Simulation summary

Ca1 Na1 (space group Pm-3m, No. 221) by r2SCAN, for the best-conducting or the mean polarisation → lowest plasmon resonance energy (max-conductivity or avg. polarization) 7.30 eV